According to ωB97X-D3(BJ), gaseous BH2(OH) (name: hydroxyborane) has a zero-point energy of 0.966 eV, a lowest harmonic wavenumber of 774 cm-1 and a highest harmonic wavenumber of 3881 cm-1.